Computed values

RhB (P63/mmc, hexagonal) (Fuchs–Sondheimer p = 0, no grain-boundary scattering, averaged over orientations) was studied in r2SCAN with spin–orbit coupling + a Boltzmann size-effect model (remark: not checked against measurements; its bulk resistivity comes from a calculation that missed its lab check), where its resistivity of a 5 nm wide square wire at 295 K equals 46.1 micro-ohm cm, its resistivity of a 10 nm wide square wire at 295 K equals 27.0 micro-ohm cm, its resistivity of a 20 nm wide square wire at 295 K equals 17.2 micro-ohm cm and its resistivity of a 50 nm wide square wire at 295 K equals 11.3 micro-ohm cm.
Within r2SCAN + a Boltzmann size-effect model, CaAg2Ge2 (I4/mmm) (averaged over orientations, single crystal with fully diffuse surfaces) (remark: not checked against measurements; its bulk resistivity comes from a calculation that missed its lab check) is found to have a resistivity of a 5 nm wide square wire at 295 K of 44.6 micro-ohm cm, a resistivity of a 10 nm wide square wire at 295 K of 28.2 micro-ohm cm, a resistivity of a 20 nm wide square wire at 295 K of 19.8 micro-ohm cm and a resistivity of a 50 nm wide square wire at 295 K of 14.9 micro-ohm cm.
Within RPBE + a Boltzmann size-effect model, HfCo2Si2 (I4/mmm, tetragonal) (Fuchs–Sondheimer p = 0, no grain-boundary scattering, averaged over orientations) (remark: not checked against measurements; its bulk resistivity comes from a calculation that missed its lab check) is found to have a resistivity of a 5 nm wide square wire at 295 K of 45.9 micro-ohm cm, a resistivity of a 10 nm wide square wire at 295 K of 31.2 micro-ohm cm, a resistivity of a 20 nm wide square wire at 295 K of 23.7 micro-ohm cm and a resistivity of a 50 nm wide square wire at 295 K of 19.3 micro-ohm cm.
Within PBEsol + a Boltzmann size-effect model, C14 Laves phase Mg2Cu3Si (Fuchs–Sondheimer p = 0, no grain-boundary scattering, averaged over orientations) (remark: not checked against measurements; its bulk resistivity comes from a calculation that missed its lab check) is found to have a resistivity of a 5 nm wide square wire at 295 K of 41.8 micro-ohm cm, a resistivity of a 10 nm wide square wire at 295 K of 24.8 micro-ohm cm, a resistivity of a 20 nm wide square wire at 295 K of 16.2 micro-ohm cm and a resistivity of a 50 nm wide square wire at 295 K of 11.0 micro-ohm cm.
Li2PtIn (F-43m) (averaged over orientations, single crystal with fully diffuse surfaces) was studied in r2SCAN + a Boltzmann size-effect model (remark: not checked against measurements; its bulk resistivity comes from a calculation that missed its lab check), where its resistivity of a 5 nm wide square wire at 295 K equals 27.1 micro-ohm cm, its resistivity of a 10 nm wide square wire at 295 K equals 17.8 micro-ohm cm, its resistivity of a 20 nm wide square wire at 295 K equals 13.2 micro-ohm cm and its resistivity of a 50 nm wide square wire at 295 K equals 10.4 micro-ohm cm.
MgCu2-type Al2La (Fuchs–Sondheimer p = 0, no grain-boundary scattering, averaged over orientations) was studied in r2SCAN with spin–orbit coupling + a Boltzmann size-effect model (remark: not checked against measurements; its bulk resistivity comes from a calculation that missed its lab check), where its resistivity of a 5 nm wide square wire at 295 K equals 85.5 micro-ohm cm, its resistivity of a 10 nm wide square wire at 295 K equals 68.4 micro-ohm cm, its resistivity of a 20 nm wide square wire at 295 K equals 60.0 micro-ohm cm and its resistivity of a 50 nm wide square wire at 295 K equals 55.2 micro-ohm cm.
Ti3AlC2 (P63/mmc) ((11-20) top surface, current along [1-100], single crystal with fully diffuse surfaces) was studied in r2SCAN + a Boltzmann size-effect model (remark: not checked against measurements; its bulk resistivity comes from a calculation that missed its lab check), where its resistivity of a 5 nm wide square wire at 295 K equals 29.6 micro-ohm cm, its resistivity of a 10 nm wide square wire at 295 K equals 21.3 micro-ohm cm and its resistivity of a 20 nm wide square wire at 295 K equals 16.8 micro-ohm cm.
alpha-ThSi2-type LaSi2 (I41/amd) ((111) top surface, current along [1-10], single crystal with fully diffuse surfaces) was studied in r2SCAN + a Boltzmann size-effect model (remark: not checked against measurements; its bulk resistivity comes from a calculation that missed its lab check), where its resistivity of a 5 nm wide square wire at 295 K equals 51.6 micro-ohm cm, its resistivity of a 10 nm wide square wire at 295 K equals 36.3 micro-ohm cm and its resistivity of a 20 nm wide square wire at 295 K equals 28.8 micro-ohm cm.
Within RPBE + a Boltzmann size-effect model, half-Heusler MgNiBi (F-43m, cubic) (Fuchs–Sondheimer p = 0, no grain-boundary scattering, averaged over orientations) (remark: not checked against measurements; its bulk resistivity comes from a calculation that missed its lab check) is found to have a resistivity of a 5 nm wide square wire at 295 K of 35.7 micro-ohm cm, a resistivity of a 10 nm wide square wire at 295 K of 23.4 micro-ohm cm, a resistivity of a 20 nm wide square wire at 295 K of 17.2 micro-ohm cm and a resistivity of a 50 nm wide square wire at 295 K of 13.5 micro-ohm cm.
breithauptite (NiSb) (P63/mmc) (averaged over orientations, single crystal with fully diffuse surfaces) was studied in RPBE + a Boltzmann size-effect model (remark: not checked against measurements; its bulk resistivity comes from a calculation that missed its lab check), where its resistivity of a 5 nm wide square wire at 295 K equals 30.6 micro-ohm cm, its resistivity of a 10 nm wide square wire at 295 K equals 20.6 micro-ohm cm, its resistivity of a 20 nm wide square wire at 295 K equals 15.5 micro-ohm cm and its resistivity of a 50 nm wide square wire at 295 K equals 12.6 micro-ohm cm.
Within r2SCAN + a Boltzmann size-effect model, C49 TiSi2 (monocrystalline with (001) top facet, current flow along [100], zero surface specularity) (remark: not checked against measurements; its bulk resistivity comes from a calculation that missed its lab check) is found to have a resistivity of a 5 nm wide square wire at 295 K of 41.7 micro-ohm cm, a resistivity of a 10 nm wide square wire at 295 K of 27.9 micro-ohm cm and a resistivity of a 20 nm wide square wire at 295 K of 20.7 micro-ohm cm.
Within r2SCAN + a Boltzmann size-effect model, Ru2Si (Pnma) ((001) top surface, current in that plane and perpendicular to [010], single crystal with fully diffuse surfaces) (remark: not checked against measurements; its bulk resistivity comes from a calculation that missed its lab check) is found to have a resistivity of a 5 nm wide square wire at 295 K of 93.0 micro-ohm cm, a resistivity of a 10 nm wide square wire at 295 K of 74.4 micro-ohm cm and a resistivity of a 20 nm wide square wire at 295 K of 65.4 micro-ohm cm.
Within r2SCAN + a Boltzmann size-effect model, AlB2-type TaB2 (P6/mmm) ((10-11) top surface, current in that plane and perpendicular to [-12-10], single crystal with fully diffuse surfaces) (remark: not checked against measurements; its bulk resistivity comes from a calculation that missed its lab check) is found to have a resistivity of a 5 nm wide square wire at 295 K of 22.1 micro-ohm cm, a resistivity of a 10 nm wide square wire at 295 K of 16.7 micro-ohm cm and a resistivity of a 20 nm wide square wire at 295 K of 13.9 micro-ohm cm.
YNi4B (P6/mmm, hexagonal) ((10-10) single crystal, in-plane transport perpendicular to [-12-10], fully diffuse surface scattering (p = 0)) was studied in r2SCAN + a Boltzmann size-effect model (remark: not checked against measurements; its bulk resistivity comes from a calculation that missed its lab check), where its resistivity of a 5 nm wide square wire at 295 K equals 17.8 micro-ohm cm, its resistivity of a 10 nm wide square wire at 295 K equals 13.8 micro-ohm cm and its resistivity of a 20 nm wide square wire at 295 K equals 11.7 micro-ohm cm.
fluorite-type CoSi2 (Fm-3m, cubic) (Fuchs–Sondheimer p = 0, no grain-boundary scattering, averaged over orientations) was studied in RPBE + a Boltzmann size-effect model (remark: not checked against measurements; its bulk resistivity comes from a calculation that missed its lab check), where its resistivity of a 5 nm wide square wire at 295 K equals 29.0 micro-ohm cm, its resistivity of a 10 nm wide square wire at 295 K equals 19.6 micro-ohm cm, its resistivity of a 20 nm wide square wire at 295 K equals 14.8 micro-ohm cm and its resistivity of a 50 nm wide square wire at 295 K equals 12.1 micro-ohm cm.
β-MoB (Fuchs–Sondheimer p = 0, no grain-boundary scattering, averaged over orientations) was studied in PBEsol + a Boltzmann size-effect model (remark: not checked against measurements; its bulk resistivity comes from a calculation that missed its lab check), where its resistivity of a 5 nm wide square wire at 295 K equals 27.3 micro-ohm cm, its resistivity of a 10 nm wide square wire at 295 K equals 19.8 micro-ohm cm, its resistivity of a 20 nm wide square wire at 295 K equals 16.0 micro-ohm cm and its resistivity of a 50 nm wide square wire at 295 K equals 13.8 micro-ohm cm.
Within r2SCAN + a Boltzmann size-effect model, TiPt8 (I4/mmm, tetragonal) (monocrystalline with (001) top facet, current flow along [100], zero surface specularity) (remark: not checked against measurements; its bulk resistivity comes from a calculation that missed its lab check) is found to have a resistivity of a 5 nm wide square wire at 295 K of 27.7 micro-ohm cm, a resistivity of a 10 nm wide square wire at 295 K of 20.4 micro-ohm cm and a resistivity of a 20 nm wide square wire at 295 K of 16.6 micro-ohm cm.
LiCu2Si (Fm-3m, cubic) (Fuchs–Sondheimer p = 0, no grain-boundary scattering, averaged over orientations) was studied in PBEsol + a Boltzmann size-effect model (remark: not checked against measurements; its bulk resistivity comes from a calculation that missed its lab check), where its resistivity of a 5 nm wide square wire at 295 K equals 22.7 micro-ohm cm, its resistivity of a 10 nm wide square wire at 295 K equals 14.0 micro-ohm cm, its resistivity of a 20 nm wide square wire at 295 K equals 9.48 micro-ohm cm and its resistivity of a 50 nm wide square wire at 295 K equals 6.77 micro-ohm cm.
CrB-type ZrAl ((111) single crystal, in-plane transport perpendicular to [10-1], fully diffuse surface scattering (p = 0)) was studied in r2SCAN + a Boltzmann size-effect model (remark: not checked against measurements; its bulk resistivity comes from a calculation that missed its lab check), where its resistivity of a 5 nm wide square wire at 295 K equals 98.0 micro-ohm cm, its resistivity of a 10 nm wide square wire at 295 K equals 72.2 micro-ohm cm and its resistivity of a 20 nm wide square wire at 295 K equals 59.8 micro-ohm cm.
C14 ScOs2 (monocrystalline with (0001) top facet, current flow along [11-20], zero surface specularity) was studied in r2SCAN + a Boltzmann size-effect model (remark: not checked against measurements; its bulk resistivity comes from a calculation that missed its lab check; the mean free path is too short for Boltzmann transport to be reliable), where its resistivity of a 5 nm wide square wire at 295 K equals 136 micro-ohm cm, its resistivity of a 10 nm wide square wire at 295 K equals 120 micro-ohm cm and its resistivity of a 20 nm wide square wire at 295 K equals 112 micro-ohm cm.
C40 VSi2 (P6222) ((11-20) top surface, current in that plane and perpendicular to [0001], single crystal with fully diffuse surfaces) was studied in r2SCAN + a Boltzmann size-effect model (remark: not checked against measurements; its bulk resistivity comes from a calculation that missed its lab check), where its resistivity of a 5 nm wide square wire at 295 K equals 103 micro-ohm cm, its resistivity of a 10 nm wide square wire at 295 K equals 85.9 micro-ohm cm and its resistivity of a 20 nm wide square wire at 295 K equals 77.5 micro-ohm cm.
MoP (P-6m2, hexagonal) ((10-10) single crystal, in-plane transport perpendicular to [0001], fully diffuse surface scattering (p = 0)) was studied in r2SCAN + a Boltzmann size-effect model (remark: not checked against measurements; its bulk resistivity comes from a calculation that missed its lab check), where its resistivity of a 5 nm wide square wire at 295 K equals 35.8 micro-ohm cm, its resistivity of a 10 nm wide square wire at 295 K equals 24.0 micro-ohm cm and its resistivity of a 20 nm wide square wire at 295 K equals 18.0 micro-ohm cm.
Within RPBE + a Boltzmann size-effect model, Ti2InC (P63/mmc) (averaged over orientations, single crystal with fully diffuse surfaces) (remark: not checked against measurements; its bulk resistivity comes from a calculation that missed its lab check) is found to have a resistivity of a 5 nm wide square wire at 295 K of 107 micro-ohm cm, a resistivity of a 10 nm wide square wire at 295 K of 63.9 micro-ohm cm, a resistivity of a 20 nm wide square wire at 295 K of 42.2 micro-ohm cm and a resistivity of a 50 nm wide square wire at 295 K of 29.4 micro-ohm cm.
Within r2SCAN + a Boltzmann size-effect model, Zr2Si (I4/mcm, tetragonal) (monocrystalline with (001) top facet, current flow along [100], zero surface specularity) (remark: not checked against measurements; its bulk resistivity comes from a calculation that missed its lab check) is found to have a resistivity of a 5 nm wide square wire at 295 K of 91.1 micro-ohm cm, a resistivity of a 10 nm wide square wire at 295 K of 60.7 micro-ohm cm and a resistivity of a 20 nm wide square wire at 295 K of 45.4 micro-ohm cm.
A15 Mo3Al (Pm-3n, cubic) (Fuchs–Sondheimer p = 0, no grain-boundary scattering, averaged over orientations) was studied in r2SCAN with spin–orbit coupling + a Boltzmann size-effect model (remark: not checked against measurements; its bulk resistivity comes from a calculation that missed its lab check), where its resistivity of a 5 nm wide square wire at 295 K equals 49.6 micro-ohm cm, its resistivity of a 10 nm wide square wire at 295 K equals 35.1 micro-ohm cm, its resistivity of a 20 nm wide square wire at 295 K equals 28.0 micro-ohm cm and its resistivity of a 50 nm wide square wire at 295 K equals 24.0 micro-ohm cm.
Ti3SiC2 MAX phase (monocrystalline with (10-11) top facet, current flow along [-12-10], zero surface specularity) was studied in r2SCAN + a Boltzmann size-effect model (remark: not checked against measurements; its bulk resistivity comes from a calculation that missed its lab check), where its resistivity of a 5 nm wide square wire at 295 K equals 44.4 micro-ohm cm, its resistivity of a 10 nm wide square wire at 295 K equals 30.6 micro-ohm cm and its resistivity of a 20 nm wide square wire at 295 K equals 23.6 micro-ohm cm.
Within r2SCAN + a Boltzmann size-effect model, YCu2Si2 (I4/mmm, tetragonal) (monocrystalline with (101) top facet, current flow along [010], zero surface specularity) (remark: not checked against measurements; its bulk resistivity comes from a calculation that missed its lab check) is found to have a resistivity of a 5 nm wide square wire at 295 K of 49.5 micro-ohm cm, a resistivity of a 10 nm wide square wire at 295 K of 29.4 micro-ohm cm and a resistivity of a 20 nm wide square wire at 295 K of 19.3 micro-ohm cm.
Within r2SCAN + a Boltzmann size-effect model, D019 Al3Y (P63/mmc, hexagonal) (monocrystalline with (10-11) top facet, current flow along [-12-10], zero surface specularity) (remark: not checked against measurements; its bulk resistivity comes from a calculation that missed its lab check) is found to have a resistivity of a 5 nm wide square wire at 295 K of 75.9 micro-ohm cm, a resistivity of a 10 nm wide square wire at 295 K of 49.0 micro-ohm cm and a resistivity of a 20 nm wide square wire at 295 K of 35.4 micro-ohm cm.
LiNi2Si (Fm-3m, cubic) ((001) single crystal, in-plane transport perpendicular to [110], fully diffuse surface scattering (p = 0)) was studied in r2SCAN + a Boltzmann size-effect model (remark: not checked against measurements; its bulk resistivity comes from a calculation that missed its lab check), where its resistivity of a 5 nm wide square wire at 295 K equals 20.7 micro-ohm cm, its resistivity of a 10 nm wide square wire at 295 K equals 13.6 micro-ohm cm and its resistivity of a 20 nm wide square wire at 295 K equals 9.95 micro-ohm cm.
Y2Rh3Ge (R-3m, rhombohedral) (Fuchs–Sondheimer p = 0, no grain-boundary scattering, averaged over orientations) was studied in r2SCAN + a Boltzmann size-effect model (remark: not checked against measurements; its bulk resistivity comes from a calculation that missed its lab check), where its resistivity of a 5 nm wide square wire at 295 K equals 66.3 micro-ohm cm, its resistivity of a 10 nm wide square wire at 295 K equals 48.6 micro-ohm cm, its resistivity of a 20 nm wide square wire at 295 K equals 39.9 micro-ohm cm and its resistivity of a 50 nm wide square wire at 295 K equals 34.9 micro-ohm cm.
ZrAu3 (Pmmn, orthorhombic) ((001) surface on top, [100] current flow, single-crystal, purely diffuse surfaces, a the shorter of the a and b axes) was studied in r2SCAN + a Boltzmann size-effect model (remark: not checked against measurements; its bulk resistivity comes from a calculation that missed its lab check), where its resistivity of a 5 nm wide square wire at 295 K equals 71.8 micro-ohm cm, its resistivity of a 10 nm wide square wire at 295 K equals 50.8 micro-ohm cm and its resistivity of a 20 nm wide square wire at 295 K equals 40.8 micro-ohm cm.
Within r2SCAN + a Boltzmann size-effect model, MgCu2-type HfMo2 ((001) single crystal, in-plane transport perpendicular to [110], fully diffuse surface scattering (p = 0)) (remark: not checked against measurements; its bulk resistivity comes from a calculation that missed its lab check) is found to have a resistivity of a 5 nm wide square wire at 295 K of 32.4 micro-ohm cm, a resistivity of a 10 nm wide square wire at 295 K of 22.5 micro-ohm cm and a resistivity of a 20 nm wide square wire at 295 K of 17.2 micro-ohm cm.